Calculated properties

At the r²SCAN level, an O atom (bonded to 1 In, 1 Ga and 1 Zn; 2.87 Å from the defect) at an O vacancy (charge +2; the missing O was bonded to 2 In, 1 Ga and 1 Zn; nearest metals Zn at 1.9 Å, Ga at 2.0 Å, In at 2.3 Å, In at 3.1 Å and In at 3.6 Å) in reduced-density amorphous InGaZnO4 (ρ = 5.24 g cm⁻³) (remark: such values missed their lab check; a learned potential made the glass; includes a lasting rearrangement of the glass) shows a quadrupole coupling C_Q of ¹⁷O of 4.69 MHz and a field-gradient asymmetry η of 0.60.